Compound & Case & Functional & Remark & Result \\
\hline
free-standing ($\bar{1}$01) slab of monoclinic (P21/c) ZrO$_2$ with 8 cation layers & each surface carrying 5 added H$_2$O per 35 Å² & r2SCAN+rVV10 & not checked against measurements & effective coordination number in cation layer 1 (counted from the surface, mean of both faces) 6.5; effective coordination number in cation layer 2 (counted from the surface, mean of both faces) 6.8; effective coordination number in cation layer 3 (counted from the surface, mean of both faces) 6.7; effective coordination number in cation layer 4 (counted from the surface, mean of both faces) 6.7 \\
free-standing (110) slab of tetragonal (P42/nmc) HfO$_2$ with 6 cation layers & Miller indices referred to a 3.6 × 3.6 × 5.2 Å cell, 1 NH$_3$ adsorbed per 26 Å² surface cell on each side & r2SCAN+rVV10 & not checked against measurements; the film left that phase as it relaxed, and what it became depends on the search & effective coordination number in cation layer 1 (counted from the surface, mean of both faces) 6.1; effective coordination number in cation layer 2 (counted from the surface, mean of both faces) 6.6; effective coordination number in cation layer 3 (counted from the surface, mean of both faces) 6.7 \\
polar o-phase (Pca21) Hf$_{0.5}$Zr$_{0.5}$O$_2$ (011) film with 8 layers of metal ions and vacuum on both sides & polarization along the c axis, alternating Hf/Zr layers, coverage of 2 H$_2$O per 37 Å² on each surface & r2SCAN+rVV10 & not checked against measurements; it may have no barrier to the lower form; only metastable & effective coordination number in cation layer 1 (counted from the polarization's positive face) 6.3; effective coordination number in cation layer 2 (counted from the polarization's positive face) 6.9; effective coordination number in cation layer 3 (counted from the polarization's positive face) 6.3; effective coordination number in cation layer 4 (counted from the polarization's positive face) 6.5; effective coordination number in cation layer 5 (counted from the polarization's positive face) 6.3; effective coordination number in cation layer 6 (counted from the polarization's positive face) 6.7 \\